First-principles data

Calculations on tetragonal YTi2S4I (space group P4/mmm, #123) with DFT-PBEsol yield a formation energy per atom of -1.4 eV/atom. Calculations on iron replacing vanadium (Fe_V) in ilmenite-type CuVO3 (space group R-3, #148) (1 in 8) with r²SCAN+rVV10 yield a ΔE_sub of 3.8 eV. Calculations on tetragonal intermetallic Zr3Fe (space group P4/mmm, #123) with MS-B86bl yield a magnetic moment per atom of 0.2 μB/atom. With DFT-r2SCAN, we obtain for silver replacing palladium (AgPd) (next to 2 Mg and 10 Pd) in rhombohedral intermetallic MgPd5 (space group R32, #155) (1 in 20) a ΔE_sub of 0.0 eV. Calculations on a neutral missing mercury atom (VHg) (next to 4 Te) in orthorhombic Cd2Hg2STe3 (space group Pmm2, #25) (32-atom cell, from the pure elements) with BEEF-vdW (remark: doubtful: it includes the strain energy of another functional's geometry) yield a ΔE_f of 0.5 eV. Calculations on a neutral Ir vacancy in Sr2Ir2GaSi (space group P4mm) (24-atom cell) with v2-sregTM yield an electronic DOS in a window of about ±0.4 eV centered on the Fermi energy of 0.522 states/eV per atom. With AM05, we obtain for RbK2Ag3C6 (space group C2/m) a cell volume per atom of 25 Å³ per atom. Calculations on a neutral palladium-on-gold antisite (PdAu) (next to 5 Au and 5 Zr) in tetragonal intermetallic Zr2PdAu3 (space group P4mm, #99) (24-atom cell) with DFT-r2SCAN yield an electronic DOS in a window of about ±0.4 eV centered on the Fermi energy of 0.383 states/eV per atom. With DFT-HSE06, we obtain for a neutral germanium-on-platinum antisite (GePt) in tetragonal BaPtSnGe2 (barium platinum tin germanide) (space group I4mm, #107) (25-atom cell, from the pure elements) (remark: doubtful: it includes the strain energy of another functional's geometry) a ΔE_f of 2.1 eV. Calculations on a neutral missing gold atom (VAu) (4-fold site) in tetragonal intermetallic Ba2MgAu3Zn4 (space group P-4m2, #115) (30-atom cell) with DFT-PBEsol yield a mean outward relaxation of the nearest neighbours around the defect of 0.122 Å and a maximum host-atom displacement of 0.228 Å. With DFT-HSE06, we obtain for the (11-20) surface of trigonal intermetallic AgAuPdSn (space group P3m1, #156) (4.6 Å film) a calculated band gap E_g of 0.0 eV. With DFT-HSE06, we obtain for monoclinic MgCd4SeTe4 (space group Cm, #8) a calculated largest energy gap near the Fermi level of 1.363 eV and a calculated energy gap between occupied and unoccupied states of 1.363 eV. Calculations on the (11-20) surface of Ta4GaGeC2 (space group P-6m2) (6.3 Å film) with r²SCAN+SOC yield a workfunction of 4.0 eV. Calculations on BaCuSi (space group P4/nmm) with DFT-r2SCAN yield a lattice parameter a of 4.186 Å, a lattice constant c of 9.816 Å, a crystallographic density D_x of 4.420 g/cm3, an average nearest-neighbor distance ⟨d_NN⟩ of 2.705 Å and a minimum interatomic distance of 2.383 Å. With DFT-r2SCAN, we obtain for Cd4HgS2TeSe2 (space group Cm) a harmonic mean of the directional hole effective masses of 0.221 m_e and a ΔH_mix relative to Cd4HgS2Se3 (Cm) and Cd4HgS2Te3 (Cm) of 8.544 meV per atom. Calculations on bismuth replacing tin (BiSn) (site 1 of 3) in orthorhombic intermetallic Sr2Cu3ZnSn4 (space group C222, #21) (1 in 12) with DFT-r2SCAN yield an electronic DOS in a window of about ±0.4 eV centered on the Fermi energy of 0.342 states/eV per atom. Calculations on orthorhombic Cu3SbS4 (space group Fmm2, #42) with DFT-PBEsol yield an electronic DOS in a window of about ±0.4 eV centered on the Fermi energy of 0.324 states/eV per atom. With DFT-HSE06, we obtain for neutral hydrogen at an interstitial site (H_i) in orthorhombic HfCoAs (hafnium cobalt arsenide) (space group Pnma, #62) (24-atom cell, from the pure elements) (remark: doubtful: it includes the strain energy of another functional's geometry) a ΔE_f of 0.6 eV. Calculations on palladium replacing nickel (PdNi) in monoclinic intermetallic NiAu3 (space group C2/m, #12) (1 in 8) with DFT-PBEsol yield a ΔE_sub of -0.6 eV. With DFT-PBEsol, we obtain for the (001) surface of orthorhombic intermetallic SrPdIn (space group Pnma, #62) (12.7 Å film) a γ_surf of 0.9 J m⁻². Calculations on a neutral missing tantalum atom (VTa) in monoclinic calcium metatantalate (space group C2/m, #12) (36-atom cell) with DFT-HSE06 yield a mean outward relaxation of the nearest neighbours around the defect of -0.230 Å and a maximum host-atom displacement of 1.593 Å. With r²SCAN+rVV10, we obtain for tetragonal NbMoCr2C2 (niobium molybdenum chromium carbide) (space group P4mm, #99) an electronic DOS in a window of about ±0.4 eV centered on the Fermi energy of 0.628 states/eV per atom. With DFT-PBEsol, we obtain for a neutral missing silver atom (VAg) in cubic intermetallic Mg2YAg (space group F-43m, #216) (32-atom cell, from the pure elements) a ΔE_f of 1.8 eV. With DFT-PBEsol, we obtain for V substituting for Ge in MnCoGe (space group P63/mmc) (1 in 12) (remark: doubtful) an electronic DOS in a window of about ±0.4 eV centered on the Fermi energy of 0.839 states/eV per atom, a spin polarisation of the electronic states near the Fermi level of -15.06 %, a net μ_spin per cell of 31.47 μB and a largest single-site spin moment (m_max) of 2.498 μB.